Task: estimate the r²SCAN+rVV10 result for a (110)-oriented NiCoGe surface in Pmc21 (10.0-Å-thick slab).
Answer: density of states N(E) averaged over approximately EF ± 0.2 eV 0.548 states/eV per atom, near-EF spin polarization -28.97 % and max. atomic spin moment ms 1.842 Bohr magnetons

Task: estimate the optPBE-vdW result for W2Nb5 in I4/mmm.
Answer: density of states N(E) averaged over approximately EF ± 0.2 eV 0.963 states/eV per atom

Q: What does HSE06 give for Pt3S2Se2Te2 in C2/m?
A: The density of states N(E) averaged over approximately EF ± 0.2 eV is 0.132 states/eV per atom.

Q: What does PBEsol give for the (11-20) surface of Zn3Al in R-3m (5.6 Å film)?
A: The density of states N(E) averaged over approximately EF ± 0.2 eV is 0.345 states/eV per atom.

Task: estimate the PBEsol result for a (110)-oriented CoMn2Sb surface in F-43m (4.2-Å-thick slab).
Answer: density of states N(E) averaged over approximately EF ± 0.2 eV 0.890 states/eV per atom, near-EF spin polarization -15.78 % and max. atomic spin moment ms 3.681 Bohr magnetons

Task: estimate the r²SCAN+D3(BJ) result for a (110)-oriented Al5Rh4Nb surface in P4/mmm (4.2-Å-thick slab) (remark: doubtful: the k-mesh, or the interpolation on it, may be too coarse).
Answer: density of states N(E) averaged over approximately EF ± 0.2 eV 0.430 states/eV per atom

Task: estimate the PBEsol result for a (100)-oriented PdRh8 surface in I4/mmm (8.0-Å-thick slab).
Answer: density of states N(E) averaged over approximately EF ± 0.2 eV 1.734 states/eV per atom

Task: estimate the r²SCAN+SOC result for a (101)-oriented In4Ba9 surface in I4/m (16.2-Å-thick slab).
Answer: density of states N(E) averaged over approximately EF ± 0.2 eV 1.040 states/eV per atom

Q: What does PBEsol give for Pd4InSb3 in Imm2?
A: The density of states N(E) averaged over approximately EF ± 0.2 eV is 0.472 states/eV per atom.

Task: estimate the r²SCAN+rVV10 result for the (100) surface of BaFeRhAs2 in I-4m2 (4.0 Å film) (remark: doubtful).
Answer: density of states N(E) averaged over approximately EF ± 0.2 eV 0.588 states/eV per atom and near-EF spin polarization -36.12 %

Q: What does PBEsol give for a (001)-oriented Ru2WTa3 surface in Imma (20.1-Å-thick slab)?
A: The density of states N(E) averaged over approximately EF ± 0.2 eV is 0.662 states/eV per atom.

Q: What does HSE06 give for a (110)-oriented Al4NiPtRu2 surface in P4mm (8.5-Å-thick slab) (remark: doubtful)?
A: The density of states N(E) averaged over approximately EF ± 0.2 eV is 0.234 states/eV per atom.

Q: What does HSE06 give for the (010) surface of PtAu4Ag in Cmc21 (22.1 Å film)?
A: The density of states N(E) averaged over approximately EF ± 0.2 eV is 0.283 states/eV per atom.

Q: What does PBEsol give for FeHgO in C2/m?
A: The density of states N(E) averaged over approximately EF ± 0.2 eV is 0.605 states/eV per atom, the near-EF spin polarization is -40.00 % and the max. atomic spin moment ms is 2.493 Bohr magnetons.

Task: estimate the MS0 result for a (101)-oriented Sn4Rh surface in P4/nbm (8.5-Å-thick slab).
Answer: density of states N(E) averaged over approximately EF ± 0.2 eV 0.426 states/eV per atom

Q: What does r²SCAN+SOC give for a (100)-oriented Ga2ZnPt2 surface in P4/mbm (3.5-Å-thick slab)?
A: The density of states N(E) averaged over approximately EF ± 0.2 eV is 0.588 states/eV per atom.